Crystal  Symmetry  System  Method  Result
Lu2CuAl3  P3m1  -  PBEsol  ρλ figure of merit for basal-plane transport 18.09 10⁻¹⁶ Ω m²; (ρλ)_c 27.20 10⁻¹⁶ Ω m²; Poisson's ratio (Voigt–Reuss–Hill average) 0.232; longitudinal sound velocity vl (polycrystalline) 4.555 km s⁻¹; speed of sound (shear waves, polycrystal) 2.690 km s⁻¹; elastic Debye temperature θD 333.6 K
Ag2AuSn  I-4m2  -  LDA  ρλ figure of merit for basal-plane transport 14.57 10⁻¹⁶ Ω m²; (ρλ)_c 18.13 10⁻¹⁶ Ω m²
Pt2CuSi  P4/mmm  on the lattice of Rh2CuSi  PBEsol  ρλ figure of merit for basal-plane transport 9.085 10⁻¹⁶ Ω m²; (ρλ)_c 8.516 10⁻¹⁶ Ω m²
fcc Ir  Fm-3m  -0.75% uniaxial strain along [111]  PBEsol  ρλ figure of merit for basal-plane transport 3.667 10⁻¹⁶ Ω m²; (ρλ)_c 3.761 10⁻¹⁶ Ω m²; ΔE vs. the undeformed cell 1.611 meV per atom; uniaxial stress (+ tensile, − compressive) -5.020 GPa
YScSb  P4/nmm  -  PBEsol  ρλ figure of merit for basal-plane transport 14.18 10⁻¹⁶ Ω m²; (ρλ)_c 67.02 10⁻¹⁶ Ω m²; Poisson's ratio (Voigt–Reuss–Hill average) 0.254; longitudinal sound velocity vl (polycrystalline) 4.881 km s⁻¹; speed of sound (shear waves, polycrystal) 2.805 km s⁻¹; elastic Debye temperature θD 318.3 K
Au  Fm-3m  +1.5% biaxial strain in the (111) plane  LDA  ρλ figure of merit for basal-plane transport 8.367 10⁻¹⁶ Ω m²; (ρλ)_c 8.278 10⁻¹⁶ Ω m²; average in-plane normal stress (+ tensile, − compressive) 2.298 GPa
AuRuSi2Sr2  P-4m2  -  PBEsol  ρλ figure of merit for basal-plane transport 26.61 10⁻¹⁶ Ω m²; (ρλ)_c 25.76 10⁻¹⁶ Ω m²; Poisson's ratio (Voigt–Reuss–Hill average) 0.160; longitudinal sound velocity vl (polycrystalline) 3.431 km s⁻¹; speed of sound (shear waves, polycrystal) 2.182 km s⁻¹; elastic Debye temperature θD 250.6 K
AuO2Pd  R-3m  -  r2SCAN  ρλ figure of merit for basal-plane transport 9.765 10⁻¹⁶ Ω m²; (ρλ)_c 20.29 10⁻¹⁶ Ω m²
MoV2  P-3m1  -  r2SCAN  ρλ figure of merit for basal-plane transport 6.162 10⁻¹⁶ Ω m²; (ρλ)_c 7.670 10⁻¹⁶ Ω m²
AuBaSiZn2  I4mm  -  PBEsol  ρλ figure of merit for basal-plane transport 13.89 10⁻¹⁶ Ω m²; (ρλ)_c 15.23 10⁻¹⁶ Ω m²; Poisson's ratio (Voigt–Reuss–Hill average) 0.298; longitudinal sound velocity vl (polycrystalline) 3.877 km s⁻¹; speed of sound (shear waves, polycrystal) 2.081 km s⁻¹; elastic Debye temperature θD 251.9 K
CGaSc2  R3m  -  r2SCAN  ρλ figure of merit for basal-plane transport 18.90 10⁻¹⁶ Ω m²; (ρλ)_c 50.41 10⁻¹⁶ Ω m²
BaRhGeSi2  I4mm  -  PBEsol  ρλ figure of merit for basal-plane transport 20.32 10⁻¹⁶ Ω m²; (ρλ)_c 17.75 10⁻¹⁶ Ω m²; Poisson's ratio (Voigt–Reuss–Hill average) 0.285; longitudinal sound velocity vl (polycrystalline) 5.044 km s⁻¹; speed of sound (shear waves, polycrystal) 2.767 km s⁻¹; elastic Debye temperature θD 341.7 K
CSi3  P3m1  at 5 GPa  GAM  ρλ figure of merit for basal-plane transport 21.99 10⁻¹⁶ Ω m²; (ρλ)_c 40.41 10⁻¹⁶ Ω m²
TiTa4  R-3m  -  PBEsol  ρλ figure of merit for basal-plane transport 5.676 10⁻¹⁶ Ω m²; (ρλ)_c 5.693 10⁻¹⁶ Ω m²; Poisson's ratio (Voigt–Reuss–Hill average) 0.367; longitudinal sound velocity vl (polycrystalline) 4.205 km s⁻¹; speed of sound (shear waves, polycrystal) 1.926 km s⁻¹; elastic Debye temperature θD 249.4 K
Au2Y  I4/mmm  -  r2SCAN  ρλ figure of merit for basal-plane transport 17.23 10⁻¹⁶ Ω m²; (ρλ)_c 13.70 10⁻¹⁶ Ω m²
Sc2HfPd  P4/mmm  on the lattice of Sc2HfCu  r2SCAN  ρλ figure of merit for basal-plane transport 9.407 10⁻¹⁶ Ω m²; (ρλ)_c 12.96 10⁻¹⁶ Ω m²